DFT results

compound  system  method  remark  transition-state energy (relative to the separated reactants) [eV]  shift of the transition-state energy by the inhibitor (inhibited less uninhibited surface, each at its best site) [eV]
amorphous HfO2 with 6.7×10¹⁴ OH/cm²  reaction O-H* + Hf(NMe2)4 → O-Hf(NMe2)3* + HNMe2 (Hf(NMe2)4 = tetrakis(dimethylamido)hafnium) at a full inhibitor layer of 1,2-ethanedithiol (bound by ethanedithiol + OH* → C2H5S2* + H2O; 3.3 per nm²), less one molecule per cell,, 1.19 nm² of surface per supercell  ωB97M-V//r²SCAN+rVV10  not checked against measurements; from a constrained structure, not a true saddle; one patch of a glass that a learned potential made  -1.80  0.33